DFT results

DFT (PBEsol) predicts that the v_Te^{0} defect in CoZnTe2 (P-4m2, No. 115) ((001) biaxial strain ε = +3%, 32-atom cell, relative to the pure elements) has a defect formation enthalpy ΔHf of 3.36 eV.
PBE+D3(BJ) predicts that the Zn_i^{0} defect in CdZnO2 (P-4m2, No. 115) (32-atom simulation cell, with respect to the elemental phases) (remark: doubtful: it includes the strain energy of another functional's geometry) has a defect formation enthalpy ΔHf of 2.37 eV.
r²SCAN+D3(BJ) predicts that the v_Sn^{0} defect (site 2 of 2) in SnC (P63mc, No. 186) (biaxially strained by +0.8% in the (0001) plane, supercell of 32 atoms, tin-rich) (remark: doubtful: it includes the strain energy of another functional's geometry) has a defect formation enthalpy ΔHf of 6.22 eV.
PBE+D3(BJ) gives the Se_i^{0} defect in trigonal Se (27-atom simulation cell, with respect to the elemental phases) (remark: doubtful) a defect formation enthalpy ΔHf of 2.19 eV.
MACE-MPA-0 (machine-learned potential) predicts that the v_Se^{0} defect (next to 2 Al and 1 Ga) in a sheet of Al2InGaSe4 (32-atom simulation cell, with respect to the elemental phases) has a defect formation enthalpy ΔHf of 3.10 eV.
DFT (PBEsol) predicts that the v_O^{0} defect (site 5 of 6) in NbTi3O8 (Pmm2, No. 25) (24-atom simulation cell, with respect to the elemental phases) has a defect formation enthalpy ΔHf of 5.46 eV.
MACE-MPA-0 (machine-learned potential) gives the v_Sc^{0} defect (site 2 of 2) in Y3Sc2AlN6 (P3m1, No. 156) (36-atom simulation cell, with respect to the elemental phases) a defect formation enthalpy ΔHf of 8.34 eV.
DFT (PBEsol) predicts that the v_Ca^{0} defect in CaS (I4/mmm, No. 139) (biaxially strained by -1.5% in the (001) plane, supercell of 32 atoms, calcium-rich) (remark: doubtful: it includes the strain energy of another functional's geometry) has a defect formation enthalpy ΔHf of 7.55 eV.
DFT (PBEsol) gives the Mo_W^{0} defect in WMoSe4 (P-6m2, No. 187) (24-atom simulation cell, with respect to the elemental phases) (remark: doubtful: it includes the strain energy of another functional's geometry) a defect formation enthalpy ΔHf of -0.34 eV.
DFT (PBE) gives the v_Ta^{0} defect in TaMoCN (P3m1, No. 156) (36-atom simulation cell, with respect to the elemental phases) a defect formation enthalpy ΔHf of 3.96 eV.
SevenNet-0 (machine-learned potential) gives the H_i^{0} defect in Ba2ZrSnO6 (P4/mmm, No. 123) (30-atom simulation cell, with respect to the elemental phases) a defect formation enthalpy ΔHf of 0.84 eV.
PBE+D3(BJ) gives the Pb_Te^{0} defect (site 4 of 4) in kochkarite (PbBi4Te7) (P-3m1, No. 164) (36-atom simulation cell, with respect to the elemental phases) a defect formation enthalpy ΔHf of 1.95 eV.
DFT (r2SCAN) gives the v_Si^{0} defect (next to 2 Mo, 4 Si and 2 Ti) in Ti3MoSi8 (Imm2, No. 44) (36-atom simulation cell, with respect to the elemental phases) (remark: doubtful: it includes the strain energy of another functional's geometry) a defect formation enthalpy ΔHf of 0.19 eV.
DFT (PBE) gives a neutral Nb vacancy (site 2 of 4) in HfTaNb4N6 (Amm2) (24-atom cell, from the pure elements) (remark: doubtful: it includes the strain energy of another functional's geometry) a defect formation enthalpy ΔHf of 1.28 eV.
DFT (PBE) predicts that the v_Zr^{0} defect in NaCl-type ZrAs (Zr-rich limit, 32-atom supercell) has a defect formation enthalpy ΔHf of 1.56 eV.
DFT-LDA gives the As_P^{0} defect in In4PAs3 (I-42m, No. 121) (32-atom simulation cell, with respect to the elemental phases) (remark: doubtful: it includes the strain energy of another functional's geometry) a defect formation enthalpy ΔHf of -0.16 eV.
PET-OMat-S (machine-learned potential) predicts that the v_Al^{0} defect in Ti2GaAl (Cmmm, No. 65) (32-atom supercell at +0.75% (100) epitaxial strain ({100} in tetragonal indexing), pure-element chemical potentials) has a defect formation enthalpy ΔHf of 2.36 eV.
DFT-LDA predicts that the v_C^{0} defect (site 2 of 2) in Zr4C3N (R-3m, No. 166) (32-atom simulation cell, with respect to the elemental phases) (remark: doubtful: it includes the strain energy of another functional's geometry) has a defect formation enthalpy ΔHf of 1.48 eV.
DFT (r2SCAN) predicts that the v_O^{0} defect (next to 2 Nb) in K2TaNbO6 (P4/mmm, No. 123) (40-atom simulation cell, with respect to the elemental phases) (remark: doubtful) has a defect formation enthalpy ΔHf of 5.60 eV.
PET-OMAD-S (machine-learned potential) gives the P_As^{0} defect in Al2PAs (P-4m2, No. 115) (32-atom simulation cell, with respect to the elemental phases) a defect formation enthalpy ΔHf of -0.29 eV.
r²SCAN+D3(BJ) gives a neutral S-on-Se antisite in In2SeS (Pmn21) (32-atom cell, from the pure elements) (remark: doubtful: it includes the strain energy of another functional's geometry) a defect formation enthalpy ΔHf of -0.25 eV.
DFT (PBEsol) gives the Ti_Ni^{0} defect in TiNiSi2 (Pmmn, No. 59) (32-atom simulation cell, with respect to the elemental phases) a defect formation enthalpy ΔHf of 0.59 eV.
DFT-LDA predicts that a neutral S-on-Mo antisite in NbMo2TaS8 (P-6m2) (36-atom cell, from the pure elements) (remark: doubtful: it includes the strain energy of another functional's geometry) has a defect formation enthalpy ΔHf of 5.19 eV.
r²SCAN+rVV10 gives the Mn_i^{0} defect in Mn2V2O7 (C2/m, No. 12) (33-atom simulation cell, with respect to the elemental phases) (remark: doubtful: it includes the strain energy of another functional's geometry) a defect formation enthalpy ΔHf of 0.06 eV.